ordered LaMg0.5Zn1.5Ge2 [P-4m2] by r2SCAN => wavelength (dip in reflectance) 720 nm, reflectance (dip in reflectance) 53 %
VMnFeSi [F-43m] by r2SCAN => wavelength (dip in reflectance) 480 nm, reflectance (dip in reflectance) 61 %
Ca3Ag4Sn2 [C2/m] by r2SCAN => wavelength (dip in reflectance) 700 nm, reflectance (dip in reflectance) 53 %
ScMg3Pd12 [P4/mmm] by r2SCAN => wavelength (dip in reflectance) 670 nm, reflectance (dip in reflectance) 52 %
LiAcPt2Sn2 [P-3m1] by r2SCAN => wavelength (dip in reflectance) 440 nm, reflectance (dip in reflectance) 37 %
Sc6Ru2Bi [Immm] by r2SCAN => wavelength (dip in reflectance) 460 nm, reflectance (dip in reflectance) 48 %
LaGa3Ge [Cmcm] by r2SCAN => wavelength (dip in reflectance) 700 nm, reflectance (dip in reflectance) 61 %
TiTa2Nb [Fm-3m] by r2SCAN => wavelength (dip in reflectance) 530 nm, reflectance (dip in reflectance) 42 %
TaPt6Zn [P4/mmm] by r2SCAN => wavelength (dip in reflectance) 620 nm, reflectance (dip in reflectance) 56 %
Ca5AuPb4 [P4/mmm] by r2SCAN => wavelength (dip in reflectance) 450 nm, reflectance (dip in reflectance) 36 %
La2RhAl [Amm2] by r2SCAN => wavelength (dip in reflectance) 400 nm, reflectance (dip in reflectance) 49 %
La2Ni7Al12 [P-6] by r2SCAN => wavelength (dip in reflectance) 560 nm, reflectance (dip in reflectance) 50 %
ScTe [P-6m2] by r2SCAN+rVV10 => wavelength (dip in reflectance) 670 nm, reflectance (dip in reflectance) 32 %
TiPd2Zn [Pmmn] by r2SCAN => wavelength (dip in reflectance) 440 nm, reflectance (dip in reflectance) 47 %
V2WMn3 [P4/mmm] by r2SCAN => wavelength (dip in reflectance) 460 nm, reflectance (dip in reflectance) 47 %
Mg3InGa7 [Cmcm] by r2SCAN => wavelength (dip in reflectance) 610 nm, reflectance (dip in reflectance) 73 %